1. LiOCN (lithium cyanate) in R3m, no. 160, compare: mixture: RPBE against the same mixture ΔE_RPBE vs. competing-phase mixture 117 meV atom⁻¹
2. MoCoB in Pnma, no. 62, compare: mixture: RPBE against the same mixture ΔE_RPBE vs. competing-phase mixture -22 meV atom⁻¹
3. cubic potassium hexahydridosilicate, compare: mixture: RPBE against the same mixture ΔE_RPBE vs. competing-phase mixture -27 meV atom⁻¹
4. Fe2TiO5 (ferric titanate) in Cmcm, no. 63, compare: mixture: RPBE against the same mixture ΔE_RPBE vs. competing-phase mixture 23 meV atom⁻¹
5. TlLu(PO4)2 in C2/m, no. 12, compare: mixture: RPBE against the same mixture ΔE_RPBE vs. competing-phase mixture 11 meV atom⁻¹
6. Cs2Hf4O9 in C2/m, no. 12, compare: mixture: RPBE against the same mixture ΔE_RPBE vs. competing-phase mixture 39 meV atom⁻¹
7. ZrCuSiP in P4/nmm, compare: mixture: RPBE against the same mixture ΔE_RPBE vs. competing-phase mixture 10 meV atom⁻¹